{"compound": "CoCuAl2", "space_group": "I4/mmm", "system": "+1% uniaxial strain along [110]", "method": "TM", "D(E) averaged from about 0.2 eV below to about 0.2 eV above EF [states/eV per atom]": 0.485}
{"compound": "FeMn₃B₃C", "space_group": "Pm", "system": "(001) biaxial strain, ε = +0.8%", "method": "r²SCAN", "D(E) averaged from about 0.2 eV below to about 0.2 eV above EF [states/eV per atom]": 0.434, "degree of spin polarisation around EF [%]": -6.03, "maximum local spin moment [μ_B]": 2.479}
{"compound": "WCs₂Br₆", "space_group": "Fm3̄m", "method": "GGA-PBEsol", "D(E) averaged from about 0.2 eV below to about 0.2 eV above EF [states/eV per atom]": 1.209, "G_VRH [GPa]": 6.67, "Young's modulus E in the Hill approximation [GPa]": 16.97, "elastic constant C11 [GPa]": 18.90, "elastic constant C12 [GPa]": 9.22, "elastic constant C44 [GPa]": 8.26}
{"compound": "ordered Tl₂Se₂.₅Te₀.₅", "space_group": "I4/m", "system": "external pressure of 0.5 GPa", "method": "rMS-RPBEl", "D(E) averaged from about 0.2 eV below to about 0.2 eV above EF [states/eV per atom]": 0.499}